Simulation summary

compound & space group & method & spontaneous polarisation [μC/cm²] \\
\hline
H6 Hf1 Na2 O6 & No. 148 & r2SCAN+rVV10, at 0 K, by one route & 0.0 \\
NaSb3F10 & P63 & r2SCAN, at 0 K, by one route & 50.7 \\
PbCl4 & C2/c & r2SCAN+rVV10, at 0 K, by one route & 0.0 \\
Ge2 Pb1 S3 & No. 40 & vdW-DF3-opt2, at 0 K, by one route & 55.1 \\
NaNbMoO6 & P21 & r2SCAN, at 0 K, by one route & 74.2 \\
Al1 Bi1 O3 & No. 99 & PBEsol, at 0 K, by one route & 134.2 \\
Bi7 Fe3 Ni2 O18 & No. 143 & r2SCAN+U, at 0 K, by one route & 96.0 \\
TlSbSe2 & P21/m & r2SCAN+rVV10, at 0 K, by one route & 0.0 \\
K2 Te3 Zr1 & No. 36 & r2SCAN+rVV10, at 0 K, by one route & 5.6 \\
Ge1 O6 Pb1 Te1 & No. 149 & r2SCAN+rVV10, at 0 K, by one route & 0.0 \\
O4 Pb2 Ti1 & No. 44 & vdW-DF-cx, at 0 K, by one route & 62.2 \\
Ag2 Cl1 Ga1 S2 & No. 36 & r2SCAN+rVV10, at 0 K, by one route & 49.2 \\
Al1 F6 Li3 & No. 146 & r2SCAN, at 0 K, by one route & 34.3 \\
Mg2 Nb1 O6 Sc1 & No. 146 & r2SCAN, at 0 K, by one route & 88.6 \\
NbO2I & Ama2 & r2SCAN+rVV10, at 0 K, by one route & 33.9 \\
ordered Cs$_{0.4}$Li$_{0.6}$Br & No. 12 & r2SCAN+rVV10, at 0 K, by one route & 0.0 \\
Bi1 Cr1 O3 & No. 161 & r2SCAN, at 0 K, by one route & 78.2 \\
Br1 F5 Hg3 & No. 8 & r2SCAN+D4, at 0 K, by one route & 66.9 \\
B1 Be2 Li1 S4 & No. 121 & r2SCAN, at 0 K, by one route & 0.0 \\
F6 Na3 Y1 & No. 7 & r2SCAN, at 0 K, by one route & 16.8 \\
MoO$_3$·H$_2$O & No. 4 & r2SCAN+rVV10, at 0 K, by one route & 36.3 \\
Li2ZrTeO6 & R3 & r2SCAN, at 0 K, by one route & 32.3 \\
Bi1 Br1 Se1 & No. 31 & r2SCAN+D4, at 0 K, by one route & 17.8 \\
Ge2 Pb1 Se3 & No. 40 & r2SCAN+rVV10, at 0 K, by one route & 61.6 \\
As1 Na1 O5 Ti1 & No. 33 & r2SCAN, at 0 K, by one route & 25.9 \\
Na1 O6 Ti2 Tm1 & No. 31 & r2SCAN+rVV10, at 0 K, by one route & 22.3 \\
Cd1 F4 Sn1 & No. 39 & r2SCAN, at 0 K, by one route & 44.9 \\
Bi1 Li1 O5 Si1 & No. 9 & r2SCAN, at 0 K, by one route & 8.3 \\
rhombohedral Sb$_2$Se$_3$ & - & r2SCAN+rVV10, at 0 K, by one route & 0.0 \\
Br3 Cl1 Cu1 Li3 & No. 156 & r2SCAN+rVV10, at 0 K, by one route & 27.7 \\
Pb2DyTaO6 & C2 & PBEsol, at 0 K, by one route & 16.0 \\
Cs1 F3 Ge1 & No. 160 & r2SCAN, at 0 K, by one route & 35.0 \\